First-principles data

| compound | functional | remark | result |
|---|---|---|---|
| Pm-3m YZn(111)/Fddd TiSi2(010) junction | r2SCAN+rVV10 | - | W_sep 3.42 J m-2; shortest nearest-neighbor distance across the interface 2.83 Å; junction contact potential -2.18 eV |
| R-3m CuInO2(01-12) on Fm-3m PbSe(110) | r2SCAN+rVV10 | - | W_sep 1.02 J m-2; shortest nearest-neighbor distance across the interface 2.50 Å; interface dipole 0.27 eV |
| P4/mbm Nb3Si2(111) on Pnma CuSbS2(100) | r2SCAN+rVV10 | this method failed a lab check: work of separation | W_sep 2.48 J m-2 |
| P6_3/mmc Nb2AlC(0001)/Pnma Ni3B(010) junction | r2SCAN+rVV10 | - | W_sep 5.69 J m-2; shortest nearest-neighbor distance across the interface 2.40 Å; junction contact potential -0.10 eV |
| F-43m NiMnSb(111) on P4/mmm MnPt(110) | r2SCAN+rVV10 | - | W_sep 3.21 J m-2; shortest nearest-neighbor distance across the interface 2.44 Å; junction contact potential -0.56 eV |
| Fm-3m Co2FeGa(110)/Pm-3m CoGa(110) junction | r2SCAN+rVV10 | - | W_sep 4.76 J m-2; shortest nearest-neighbor distance across the interface 2.42 Å; junction contact potential -0.28 eV |
| I4/mmm Li2CN2(101) on Pnna BiTaO4(010) | r2SCAN+rVV10 | - | W_sep 0.69 J m-2; shortest nearest-neighbor distance across the interface 1.91 Å; interface dipole 0.71 eV |
| Pm-3m NdCd(100) on P4/nmm SnO(001) | r2SCAN+rVV10 | this method failed a lab check: work of separation | W_sep 0.90 J m-2 |
| interface between Cr(110) and NiSi(111) | r2SCAN+rVV10 | this method failed its lab check | W_sep 3.94 J m-2; work of adhesion (lesser of the work of separation and twice the metal surface energy) 3.94 J m-2; angle of contact 75 degrees |
| Cmce Ga(100)/P6_3/mmc Ti(0001) junction | r2SCAN+rVV10 | - | W_sep 3.38 J m-2; shortest nearest-neighbor distance across the interface 2.59 Å; junction contact potential -0.23 eV |
| Fm-3m Ba2MgWO6(100) on Pnnm RuAs2(010) | r2SCAN+rVV10 | - | W_sep 0.90 J m-2; shortest nearest-neighbor distance across the interface 2.30 Å; interface dipole -2.16 eV |
| P6422 TaSi2(0001) on Pnma BaCu2S2(001) | r2SCAN+rVV10 | this method failed a lab check: work of separation | W_sep 2.26 J m-2 |
| P4/mmm NbIr(100)/P4/nmm BiOF(001) junction | r2SCAN+rVV10 | this method failed a lab check: work of separation | W_sep 2.37 J m-2 |
| Im-3m Cr(100)/P6_3/mmc BN(0001) junction | r2SCAN+rVV10 | this method failed a lab check: work of separation | W_sep 0.53 J m-2 |
| I-42d MgGeAs2(101) on I-42d AgAlSe2(101), fit 3 | r2SCAN+rVV10 | - | W_sep 0.84 J m-2; distance between the closest film and substrate atoms 2.49 Å; interface dipole -0.83 eV |
| P-6m2 WN(10-10)/4H SiC(10-10) junction | r2SCAN+rVV10 | this method failed a lab check: work of separation | W_sep 2.32 J m-2 |
| Fm-3m CaF2(111)/P6_3/mmc WSe2(0001) junction | r2SCAN+rVV10 | - | W_sep 0.25 J m-2; shortest nearest-neighbor distance across the interface 3.07 Å; interface dipole 0.18 eV |
| I4/mmm NbPd3(112)/Pnma Ni2Si(001) junction | r2SCAN+rVV10 | - | W_sep 3.97 J m-2; shortest nearest-neighbor distance across the interface 2.33 Å; junction contact potential -0.09 eV |
| P6_3/mcm Zr5Si3(10-10)/Pm-3m Ca3PN(110) junction | r2SCAN+rVV10 | this method failed a lab check: work of separation | W_sep 1.51 J m-2 |
| Im-3m W(110) on Fm-3m HgF2(110) | r2SCAN+rVV10 | this method failed a lab check: work of separation | W_sep 3.59 J m-2 |
| Fm-3m InTe(111) on Pnnm FeP2(001) | r2SCAN+rVV10 | this method failed a lab check: work of separation | W_sep 1.59 J m-2 |
| Cmc2_1 MoP2(010)/C2/m Nb2Se(100) junction | r2SCAN+rVV10 | - | W_sep 1.38 J m-2; shortest nearest-neighbor distance across the interface 2.41 Å; junction contact potential 0.90 eV |
| F-43m InAs(110)/Cmme Pb2OClF(001) junction | r2SCAN+rVV10 | - | W_sep 0.51 J m-2; shortest nearest-neighbor distance across the interface 2.22 Å; interface dipole 0.50 eV |
| Fm-3m Ir(111)/Pm-3n Nb3Te(111) junction | r2SCAN+rVV10 | - | W_sep 4.87 J m-2; shortest nearest-neighbor distance across the interface 2.54 Å; junction contact potential 1.90 eV |